Within r2SCAN+rVV10, the band of the torsion of OH bonded to Si (one mode per cell) at the reacting site after the step O-H* + Hf(NEt2)4 → O-Hf(NEt2)3* + HNEt2 on α-cristobalite SiO₂(101) slab bearing 4.9 single silanols (≡Si-OH) per square nanometer of surface (1.6 nm² cell) (remark: the product may have lower forms) is found to have a weight of the assigned motion in the band of 72 %.

The band of the wag of CH2 bonded to C and three Ru (one mode per cell) at the reacting site before the step Et* → CH2=CH2* + H* (earlier: Et is adsorbed alone) on clean Ru(0001) surface (1.0 nm² cell) was studied in r2SCAN+rVV10, where its weight of the assigned motion in the band equals 71 %.

The band of the wag of NH2 bonded to Hf (mixed with the torsion of NH2 bonded to Hf; the higher in wavenumber of 2 such; one mode per cell) at the reacting site after the step N-Hf(NH2)(NMe2)2* + NH3 → N-Hf(NH2)2(NMe2)* + HNMe2 (earlier: Hf(NMe2)4 binds at N-H and loses NMe2 as HNMe2, then NH3 replaces the grafted group's NMe2 with NH2, releasing HNMe2) on β-Si₃N₄(0001) with 6.0 NH₂/nm² and 6.0 NH/nm² (1.5 nm² cell) was studied in r2SCAN+rVV10 (remark: the product may have lower forms), where its weight of the assigned motion in the band equals 51 %.